## rhombohedral perovskite LaGaO3
HSE06 hybrid DFT results
E_form: -2.8 eV/atom

## SnSbO2Cl in I4mm
HSE06+D3 results
E_form: -1.3 eV/atom